| crystal | symmetry | system | functional | remark | result |
|---|---|---|---|---|---|
| zirconium molybdenum sulfide (ZrMo3S8) | P-6m2 | Bi_Mo center (site 2 of 2), substituted fraction x = 1/9 | r2SCAN+D3(BJ) | - | electronic DOS in a window of about ±0.4 eV centered on the Fermi energy 0.229 states/eV per atom |
| TiAu2Sn intermetallic | P4/mmm | Sn_Au[0] center, 32-site supercell | DFT-r2SCAN | - | electronic DOS in a window of about ±0.4 eV centered on the Fermi energy 0.600 states/eV per atom |
| strontium nickel tin nitride (Sr2Ni2Sn2N) | C2/m | (010) slab, d_slab = 4.2 Å | DFT-PBEsol | - | work function φ 3.1 eV |
| dhcp FeH | P6_3/mmc | (11-20) slab, d_slab = 6.5 Å | DFT-r2SCAN | - | magnetization M 1.3 μ_B/atom |
| ZrNb2Al4 | I4/mmm | - | revTPSS | - | electronic DOS in a window of about ±0.4 eV centered on the Fermi energy 0.445 states/eV per atom |
| yttrium copper sulfide (YCuS2) | Pnma | As_S center (4-fold site), substituted fraction x = 1/16 | DFT-r2SCAN | doubtful: the moment doesn't fit the electron count, so bands are partly filled on this k-mesh | total magnetic moment per cell 0.778 μB; maximum site-projected spin moment 0.186 μB |
| Fe2P-type Pd2Ge | - | Bi_Ge center (site 1 of 2), 5.56% Bi doping | DFT-r2SCAN | - | electronic DOS in a window of about ±0.4 eV centered on the Fermi energy 0.213 states/eV per atom |
| PtBiSb | P213 | (001) surface, 9.9 Å film | GAM | doubtful: it includes the strain energy of another functional's geometry | E_surf 0.3 J/m² |
| Ti2Cr2CN3 | R-3m | (11-20) slab, d_slab = 5.9 Å | DFT-HSE06 | doubtful | work function φ 3.8 eV |
| zirconium titanium nitride (Zr2TiN2) | C2/m | (010) slab, d_slab = 6.9 Å | DFT-PBEsol | - | electronic DOS in a window of about ±0.2 eV centered on the Fermi energy 0.603 states/eV per atom |
| Sb6Se4S2Te3 | P-1 | - | r2SCAN+D3(BJ) | - | formation energy from the elements -0.2 eV atom⁻¹ |
| LaY5Al4 intermetallic | P4/mmm | (101) slab, d_slab = 10.5 Å | DFT-HSE06 | - | calculated energy band gap 0.0 eV |
| Ca3Al2P4 | C2/c | As substituting for P (6-fold site), 1 in 16 | DFT-HSE06 | - | calculated largest energy gap near the Fermi level 1.916 eV; calculated HOMO-LUMO energy gap ΔEHL 1.916 eV |
| Ac2MnO2Se2 | P-1 | V_Se[0] center, 28-site supercell | DFT-r2SCAN | - | total magnetic moment per cell 0.000 μB; maximum site-projected spin moment 4.156 μB |
| Mn2Pt3Ni5 intermetallic | P4/mmm | - | DFT-r2SCAN | - | electronic DOS in a window of about ±0.4 eV centered on the Fermi energy 0.824 states/eV per atom; spin polarisation of the electronic states near the Fermi level -47.63 %; maximum site-projected spin moment 3.771 μB |
| yttrium palladium silicide (YPd7Si2) | I4/mmm | H_i[0] center, 30-atom cell, μi = μi(pure element) | DFT-r2SCAN | - | E_form 0.2 eV |
| Ga4Te2SeS | - | V_Ga[0] center (site 5 of 8) in a sheet, 32-site supercell | DFT-PBEsol | - | total magnetic moment per cell 1 μB; maximum site-projected spin moment 0.203 μB |
| Ni2InSn3 intermetallic | Pn-3m | - | DFT-HSE06 | - | electronic DOS in a window of about ±0.4 eV centered on the Fermi energy 0.268 states/eV per atom; ω_max(Γ) of the simulation cell 192.8 cm-1 |
| Zr5VRu4 | P4/mmm | - | DFT-PBEsol | not the ground state; doubtful | electronic DOS in a window of about ±0.2 eV centered on the Fermi energy 0.679 states/eV per atom; Hill-averaged shear modulus GH 78.86 GPa; VRH Young's modulus 206.7 GPa; elastic modulus C11 319.8 GPa; elastic modulus C12 126.8 GPa; elastic modulus C13 109.7 GPa |
| gallium aluminum arsenide (Ga2AlAs3) | F222 | - | DFT-HSE06 | - | calculated energy band gap 0.0 eV |
| Au5Ag4 | I4/mmm | neutral Ag interstitial, 27-atom cell, Au-rich | DFT-PBEsol | - | E_form 5.5 eV |
| titanium palladium phosphide (TiPdP) | Pnma | - | DFT-HSE06 | - | electronic DOS in a window of about ±0.4 eV centered on the Fermi energy 0.490 states/eV per atom |
| La3Pt2 intermetallic | R-3 | Sr_La center (10-fold site), substituted fraction x = 1/18 | DFT-r2SCAN | - | electronic DOS in a window of about ±0.4 eV centered on the Fermi energy 0.885 states/eV per atom |
| CoNi2AgAl4 intermetallic | P4/mmm | V_Co[0] center, 32-site supercell | DFT-HSE06 | - | electronic DOS in a window of about ±0.4 eV centered on the Fermi energy 0.211 states/eV per atom; spin polarisation of the electronic states near the Fermi level -8.18 %; maximum site-projected spin moment 1.490 μB |